| compound | space group | system | theory | remark | result |
|---|---|---|---|---|---|
| Al7NP3As3 | R3m | on the lattice of Ga7NP3As3 | optB88-vdW | - | calculated Eg (direct) 0.279 eV |
| InTlLaSbSe4 | P2/m | - | PET-MAD-S 1.6 (machine-learned potential) | without LO-TO splitting | highest optical phonon frequency at Γ 153 cm^-1 |